DFT results

P-6m2 NbN(10-10) on R-3 In6WO12(11-20)
functional: r²SCAN+rVV10 with HSE06 band edges
remark: this method failed a lab check: a barrier's change between two metals on one substrate
electron barrier: 0.686 eV
hole barrier: 3.03 eV

fcc palladium (111) contact to hexagonal perovskite Ba$_{5}$Ta$_{4}$O$_{15}$ (0001), coincidence cell 2
functional: r²SCAN+rVV10 with HSE06 band edges
remark: this method failed a lab check: a barrier's change between two metals on one substrate
electron barrier: 1.57 eV
hole barrier: 2.78 eV

rock-salt thorium monoselenide (100) contact to tetragonal BaHfN$_{2}$ (001)
functional: r²SCAN+rVV10 with HSE06 band edges
remark: this method failed a lab check: a barrier's change between two metals on one substrate
electron barrier: -0.107 eV
hole barrier: 2.25 eV

cubic lanthanum monoselenide (100) contact to cubic indium phosphide (110)
functional: r²SCAN+rVV10 with HSE06 band edges
remark: this method failed a lab check: a barrier's change between two metals on one substrate
electron barrier: 0.161 eV
hole barrier: 1.22 eV

monolayer α-In2Se3 (octahedral In down) on As(0001)
functional: r²SCAN+rVV10 with HSE06 band edges
remark: this method failed a lab check: a barrier's change between two contacts, against spectra
electron barrier: -0.235 eV
hole barrier: 1.77 eV

hexagonal titanium (10-10) contact to PuBr3-type dysprosium chloride (001)
functional: r²SCAN+rVV10 with HSE06 band edges
remark: this method failed a lab check: a barrier's change between two metals on one substrate; 4f levels left out
electron barrier: 1.08 eV
hole barrier: 3.71 eV

tetragonal cobalt distannide (110) contact to orthorhombic barium metasilicate (001)
functional: r²SCAN+rVV10 with HSE06 band edges
remark: this method failed a lab check: a barrier's change between two metals on one substrate
electron barrier: 2.33 eV
hole barrier: 4.13 eV

trigonal tantalum hemicarbide (01-11) contact to perovskite yttrium scandate (001)
functional: r²SCAN+rVV10 with HSE06 band edges
remark: this method failed a lab check: a barrier's change between two metals on one substrate
electron barrier: 2.41 eV
hole barrier: 3.90 eV

rhombohedral diyttrium carbide (10-14) contact to monoclinic lutetium niobate (010)
functional: r²SCAN+rVV10 with HSE06 band edges
remark: this method failed a lab check: a barrier's change between two metals on one substrate
electron barrier: 0.495 eV
hole barrier: 4.71 eV

monolayer MoSi2N4 on HfTe2
functional: r²SCAN+rVV10 with HSE06 band edges
remark: this method failed a lab check: a barrier's change between two contacts, against spectra
electron barrier: 1.22 eV
hole barrier: 1.16 eV

bcc tantalum (110) contact to orthorhombic lead(II) oxide (100)
functional: r²SCAN+rVV10 with HSE06 band edges
remark: this method failed a lab check: a barrier's change between two metals on one substrate
electron barrier: 0.642 eV
hole barrier: 2.26 eV

P63/mmc TiSe(10-10) on R3m InSe(0001)
functional: r²SCAN+rVV10 with HSE06 band edges
remark: this method failed a lab check: a barrier's change between two metals on one substrate
electron barrier: -0.345 eV
hole barrier: 1.47 eV

fcc aluminum (100) contact to triclinic Bi$_{4}$O$_{7}$ (100)
functional: r²SCAN+rVV10 with HSE06 band edges
remark: this method failed a lab check: a barrier's change between two metals on one substrate
electron barrier: -0.0878 eV
hole barrier: 2.18 eV

Pm-3m MgAu(110) on R-3m YOF(0001)
functional: r²SCAN+rVV10 with HSE06 band edges
remark: this method failed a lab check: a barrier's change between two metals on one substrate
electron barrier: 1.96 eV
hole barrier: 4.70 eV

η′-Cu$_{6}$Sn$_{5}$ (001) contact to tetragonal HgCdTe$_{2}$ (100) [zincblende (110)]
functional: r²SCAN+rVV10 with HSE06 band edges
remark: this method failed a lab check: a barrier's change between two metals on one substrate
electron barrier: -0.120 eV
hole barrier: 0.552 eV

hexagonal molybdenum mononitride (10-10) contact to tetragonal BaCu$_{2}$O$_{2}$ (001)
functional: r²SCAN+rVV10 with HSE06 band edges
remark: this method failed a lab check: a barrier's change between two metals on one substrate
electron barrier: 1.85 eV
hole barrier: 0.732 eV

C15 NdMg$_{2}$ (111) contact to cuprite cuprous oxide (111)
functional: r²SCAN+rVV10 with HSE06 band edges
remark: this method failed a lab check: a barrier's change between two metals on one substrate; 4f levels left out
electron barrier: 0.339 eV
hole barrier: 1.61 eV

R32 Ni3S2(10-11) on F-43m AlP(110)
functional: r²SCAN+rVV10 with HSE06 band edges
remark: this method failed a lab check: a barrier's change between two metals on one substrate
electron barrier: 0.671 eV
hole barrier: 1.59 eV

bcc potassium (110) contact to wurtzite-derived Zn$_{2}$PN$_{3}$ (100)
functional: r²SCAN+rVV10 with HSE06 band edges
remark: this method failed a lab check: a barrier's change between two metals on one substrate
electron barrier: 1.64 eV
hole barrier: 2.57 eV

Fd-3m ScNi2(100) on P63/mmc InGaO3(10-12)
functional: r²SCAN+rVV10 with HSE06 band edges
remark: this method failed a lab check: a barrier's change between two metals on one substrate
electron barrier: -0.511 eV
hole barrier: 3.81 eV

bcc tungsten (100) contact to vacancy-ordered double perovskite cesium zirconium chloride (100)
functional: r²SCAN+rVV10 with HSE06 band edges
remark: this method failed a lab check: a barrier's change between two metals on one substrate
electron barrier: 0.760 eV
hole barrier: 4.16 eV

Zn on Ge(001)
functional: r²SCAN with HSE06 band edges
electron barrier: 0.654 eV
hole barrier: -0.00169 eV

tetragonal niobium phosphide (001) contact to tetragonal calcium peroxide (001)
functional: r²SCAN+rVV10 with HSE06 band edges
remark: this method failed a lab check: a barrier's change between two metals on one substrate
electron barrier: 4.31 eV
hole barrier: 0.799 eV

tetragonal titanium aluminide (101) contact to monoclinic PbTi$_{3}$O$_{7}$ (001)
functional: r²SCAN+rVV10 with HSE06 band edges
remark: this method failed a lab check: a barrier's change between two metals on one substrate
electron barrier: 0.553 eV
hole barrier: 2.73 eV

Ru(0001) on In2O3(0001) (corundum structure)
functional: r²SCAN+rVV10 with HSE06 band edges
electron barrier: -0.0874 eV

tetragonal molybdenum disilicide (001) contact to rhombohedral barium hexafluorotitanate (10-10)
functional: r²SCAN+rVV10 with HSE06 band edges
remark: this method failed a lab check: a barrier's change between two metals on one substrate
electron barrier: 0.562 eV
hole barrier: 6.08 eV

orthorhombic titanium digermanide (111) contact to fergusonite gadolinium niobate (110)
functional: r²SCAN+rVV10 with HSE06 band edges
remark: this method failed a lab check: a barrier's change between two metals on one substrate; 4f levels left out
electron barrier: 1.66 eV
hole barrier: 3.52 eV

bcc niobium (110) contact to orthorhombic lanthanum yttrium oxide (100)
functional: r²SCAN+rVV10 with HSE06 band edges
remark: this method failed a lab check: a barrier's change between two metals on one substrate
electron barrier: 2.32 eV
hole barrier: 4.03 eV

Fm-3m Pd(110) on Imma MgB7(010), fit 3
functional: r²SCAN+rVV10 with HSE06 band edges
remark: this method failed a lab check: a barrier's change between two metals on one substrate
electron barrier: 1.27 eV
hole barrier: 0.882 eV

Fd-3m YPt2(111) on P42/mnm TiO2(101)
functional: r²SCAN+rVV10 with HSE06 band edges
remark: this method failed a lab check: a barrier's change between two metals on one substrate
electron barrier: 0.405 eV
hole barrier: 2.97 eV

fcc silver (110) contact to orthorhombic Sr$_{2}$In$_{2}$O$_{5}$ (100), coincidence cell 2
functional: r²SCAN+rVV10 with HSE06 band edges
remark: this method failed a lab check: a barrier's change between two metals on one substrate
electron barrier: 0.905 eV
hole barrier: 1.39 eV

bcc molybdenum (100) contact to ferroelectric orthorhombic zirconia (100)
functional: r²SCAN+rVV10 with HSE06 band edges
remark: this method failed a lab check: a barrier's change between two metals on one substrate
electron barrier: 1.49 eV
hole barrier: 4.01 eV